* Nb₁₁Ru (Immm, no. 71), under uniaxial strain of +3% in the [010] direction, other dimensions fixed: PBEsol density of states within about 0.4 eV of the Fermi level 1.128 states/eV per atom, energy relative to the unstrained cell 12.60 meV/atom, uniaxial stress, positive in tension 8.384 GPa
* La₄PTe₂S (P2/m, no. 10): BEEF-vdW density of states within about 0.2 eV of the Fermi level 0.505 states/eV per atom
* CaCoF₅ (C2/m, no. 12): PBEsol net moment 0.00 μB/atom
* L12 Mn3Ge (Pm-3m), +1.6% biaxial strain in the (111) plane, other dimensions held: PBEsol net moment 1.29 μB/atom; vs measured: unstrained Mn3Ge (D0_22, I4/mmm): saturation moment per atom = 0.23 μB (298 K, composition Mn3.4Ge)